Calculated properties

| Formula | Symmetry | System | Theory | Result |
|---|---|---|---|---|
| SnMnLi2Se4 | I-4 | +3% equibiaxial strain in (001), other strain components zero | HSE06 | average distance from each atom to its closest neighbor 2.583 angstrom; shortest Mn–X distance (X in the first shell) 2.589 angstrom; distance from manganese to the furthest atom in its first coordination sphere 2.589 angstrom |
| SnHf2Ba3O9 | P-3m1 | lattice parameters set to Ba3Ti2SnO9 values | r²SCAN | average distance from each atom to its closest neighbor 2.183 angstrom; mean Hf-site bond distance (CN = 6) 2.026 angstrom |
| TaVMg2N4 | P2/m | lattice parameters set to Mg2TiTaN4 values | r²SCAN | average distance from each atom to its closest neighbor 2.130 angstrom; mean V-site bond distance (CN = 6) 2.124 angstrom |
| GaAlAsBi | P3m1 | lattice parameters set to GaAlAsSb values | r²SCAN | average distance from each atom to its closest neighbor 2.518 angstrom; mean Bi-site bond distance (CN = 4) 2.638 angstrom |
| Zn3MgTeSe3 | Pm | lattice parameters set to CdZn3TeSe3 values | HSE06 | average distance from each atom to its closest neighbor 2.528 angstrom; mean Mg-site bond distance (CN = 4) 2.628 angstrom |
| LaS2 | C2/m | on the lattice of LaSe2 | r²SCAN | average distance from each atom to its closest neighbor 2.676 angstrom; average distance from the S site to its first coordination shell 2.914 angstrom |
| ilmenite-type TiZnO3 | - | +2.25% axial strain along [0001] at fixed cross-section | r²SCAN | average distance from each atom to its closest neighbor 1.905 angstrom; shortest Ti–X distance (X in the first shell) 1.873 angstrom; distance from titanium to the furthest atom in its first coordination sphere 2.103 angstrom |
| Al3InP3As | Pmm2 | +1.5% equibiaxial strain in (001), other strain components zero | r²SCAN | average distance from each atom to its closest neighbor 2.437 angstrom; shortest In–X distance (X in the first shell) 2.554 angstrom; distance from indium to the furthest atom in its first coordination sphere 2.556 angstrom |
| ordered MoAs0.5P0.5 | Imm2 | lattice parameters set to Ta2AsP values | r²SCAN | average distance from each atom to its closest neighbor 2.540 angstrom; mean Mo-site bond distance (CN = 6) 2.574 angstrom |
| InScFr2I6 | Fm-3m | lattice parameters set to Fr2YInI6 values | r²SCAN | average distance from each atom to its closest neighbor 3.284 angstrom; mean Sc-site bond distance (CN = 6) 2.921 angstrom |
| CuMo3 | Cmmm | lattice parameters set to V3Cu values | r²SCAN | average distance from each atom to its closest neighbor 2.489 angstrom; mean Mo-site bond distance (CN = 14) 2.744 angstrom |
| ordered Zr0.5Ti0.5S3 | Pm | sheared by +1.8% between the [010] and [001] axes | r²SCAN+D3(BJ) | average distance from each atom to its closest neighbor 2.289 angstrom; shortest Zr–X distance (X in the first shell) 2.569 angstrom; distance from zirconium to the furthest atom in its first coordination sphere 2.708 angstrom |
| AlGaN2 | R3m | +1.6% biaxial strain in the (0001) plane, other dimensions held | r²SCAN | average distance from each atom to its closest neighbor 1.924 angstrom; shortest N–X distance (X in the first shell) 1.893 angstrom; distance from nitrogen to the furthest atom in its first coordination sphere 1.970 angstrom |
| ZnBaO2 | R-3m | - | HSE06 | average distance from each atom to its closest neighbor 1.992 angstrom; a-axis length 4.101 angstrom; mean Ba-site bond distance (CN = 6) 2.706 angstrom |
| SnPbGe4 | Imm2 | +2.25% shear strain between [010] and [100] | r²SCAN | average distance from each atom to its closest neighbor 2.548 angstrom; shortest Sn–X distance (X in the first shell) 2.657 angstrom; distance from tin to the furthest atom in its first coordination sphere 2.855 angstrom |
| RuNb2 | P-3m1 | lattice parameters set to Hf2Ru values | r²SCAN | average distance from each atom to its closest neighbor 2.806 angstrom; mean Nb-site bond distance (CN = 14) 3.066 angstrom |